Simulation summary

Within r2SCAN+rVV10, triclinic CuH₂C₁₀O₄F₁₂ in P1̄, No. 2 is found to have a ∂Eg/∂p of 1.2 meV/GPa, a calculated hydrostatic deformation potential of the gap (dE_g/dlnV) of -0.01 eV, a calculated slope of the minimum direct gap vs. ln(V/V0) of 0.47 eV and an incompressibility K of 12.0 GPa.